Simulation summary

Pd5CuAg2 (space group I4/mmm) / r²SCAN / enthalpy of formation 0.01 eV per atom